compound; space group; system; functional; remark; result
trigonal Ni2Al3; #164; O_i diffusion, in the fastest direction, within the (001) plane, under 1 bar each of H2O and H2, as if the solution stayed dilute and no compound formed; PBEsol + harmonic transition-state theory on rescaled r2SCAN geometries and vibrations; "not checked against measurements; a lower path may have been missed; reaching this path from the most stable site may cost more; beyond the dilute limit, so only a formal value"; "log10 of the permeability in atoms/(m s) (100 °C) 9.3; log10 of the permeability in atoms/(m s) (400 °C) 14.0; log10 of the permeability in atoms/(m s) (800 °C) 16.4"
cubic copper; #225; Cl_i diffusion, under 1 bar each of HCl and H2, as if the solution stayed dilute and no compound formed; RPBE + harmonic transition-state theory on rescaled r2SCAN geometries and vibrations; "not checked against measurements; the small cell strains the interstitial, raising its energy; the small cell strains the saddle, raising its energy"; "log10 of the permeability in atoms/(m s) (100 °C) -51.2; log10 of the permeability in atoms/(m s) (400 °C) -20.7; log10 of the permeability in atoms/(m s) (800 °C) -6.4"
cubic niobium; #229; H_i diffusion, no tunneling, under 1 bar of H2, as if the solution stayed dilute and no compound formed; RPBE + harmonic transition-state theory on rescaled r2SCAN geometries and vibrations; "the same calculation in r2SCAN missed its lab check on activation energies; rough, as the barrier is comparable to kT; beyond the dilute limit, so only a formal value"; "log10 of the permeability in atoms/(m s) (100 °C) 20.5; log10 of the permeability in atoms/(m s) (400 °C) 19.9; log10 of the permeability in atoms/(m s) (800 °C) 19.6"
cubic tantalum carbide; #225; B_i diffusion, under 1 bar each of B2H6 and H2, as if the solution stayed dilute and no compound formed; PBEsol + harmonic transition-state theory on rescaled r2SCAN geometries and vibrations; not checked against measurements; "log10 of the permeability in atoms/(m s) (100 °C) -41.2; log10 of the permeability in atoms/(m s) (400 °C) -10.5; log10 of the permeability in atoms/(m s) (800 °C) 3.8"
IrAl; Pm-3m; P migration by the interstitial mechanism, under 1 bar each of PH3 and H2, as if the solution stayed dilute and no compound formed; r2SCAN + harmonic transition-state theory; "not checked against measurements; the real crystal is probably full of vacancies, unlike this ideal one; the small cell strains the interstitial, raising its energy; the small cell strains the saddle, raising its energy"; "log10 of the permeability in atoms/(m s) (100 °C) -79.0; log10 of the permeability in atoms/(m s) (400 °C) -33.4; log10 of the permeability in atoms/(m s) (800 °C) -12.2"
CuAl2; I4/mcm; Br migration by the interstitial mechanism, in the fastest direction, along [001], under 1 bar each of HBr and H2, as if the solution stayed dilute and no compound formed; RPBE + harmonic transition-state theory on rescaled r2SCAN geometries and vibrations; "not checked against measurements; the small cell strains the interstitial, raising its energy; the small cell strains the saddle, raising its energy; the whole cell distorts at a saddle, so it may depend much on the cell's size; one saddle of the network is mostly a move of host atoms, with an assumed prefactor; one hop wasn't confirmed by a DFT saddle, so a barrier may be higher"; "log10 of the permeability in atoms/(m s) (100 °C) -36.1; log10 of the permeability in atoms/(m s) (400 °C) -12.3; log10 of the permeability in atoms/(m s) (800 °C) -1.1"
cubic Mo3Al; #223; Cl_i diffusion, under 1 bar of Cl2, as if the solution stayed dilute and no compound formed; r2SCAN + harmonic transition-state theory; not checked against measurements; "log10 of the permeability in atoms/(m s) (100 °C) -73.6; log10 of the permeability in atoms/(m s) (400 °C) -33.0; log10 of the permeability in atoms/(m s) (800 °C) -14.1"
tetragonal titanium aluminide; #123; F_i diffusion, in the fastest direction, along [001], under 1 bar each of HF and H2, as if the solution stayed dilute and no compound formed; r2SCAN+rVV10 + harmonic transition-state theory on rescaled r2SCAN geometries and vibrations; "not checked against measurements; run without spin, though r2SCAN would give the crystal moments"; "log10 of the permeability in atoms/(m s) (100 °C) 0.2; log10 of the permeability in atoms/(m s) (400 °C) 8.2; log10 of the permeability in atoms/(m s) (800 °C) 12.0"
cubic rhodium; #225; I_i diffusion, on the way I takes a site of Rh and pushes that atom out, under 1 bar of I2, as if the solution stayed dilute and no compound formed; PBEsol + harmonic transition-state theory on rescaled r2SCAN geometries and vibrations; "not checked against measurements; the small cell strains the interstitial, raising its energy; the small cell strains the saddle, raising its energy; one saddle of the network is mostly a move of host atoms, with an assumed prefactor; the barrier differs much at the rougher settings that chose the path"; "log10 of the permeability in atoms/(m s) (100 °C) -109.3; log10 of the permeability in atoms/(m s) (400 °C) -52.6; log10 of the permeability in atoms/(m s) (800 °C) -26.2"
cubic ruthenium aluminide; #221; O_i diffusion, under 1 bar of O2, as if the solution stayed dilute and no compound formed; RPBE + harmonic transition-state theory on rescaled r2SCAN geometries and vibrations; "not checked against measurements; beyond the dilute limit, so only a formal value"; log10 of the permeability in atoms/(m s) (100 °C) 3.0
cubic cobalt; #225; O_i diffusion, ferromagnetic, under 1 bar of O2, as if the solution stayed dilute and no compound formed; RPBE + harmonic transition-state theory; this method missed its lab check on diffusivities; "log10 of the permeability in atoms/(m s) (100 °C) 3.3; log10 of the permeability in atoms/(m s) (400 °C) 9.9; log10 of the permeability in atoms/(m s) (800 °C) 12.9"
cubic molybdenum; #229; P_i diffusion, under 1 bar each of PH3 and H2, as if the solution stayed dilute and no compound formed; PBEsol + harmonic transition-state theory on rescaled r2SCAN geometries and vibrations; "not checked against measurements; the barrier differs much at the rougher settings that chose the path"; "log10 of the permeability in atoms/(m s) (100 °C) -30.7; log10 of the permeability in atoms/(m s) (400 °C) -7.1; log10 of the permeability in atoms/(m s) (800 °C) 4.0"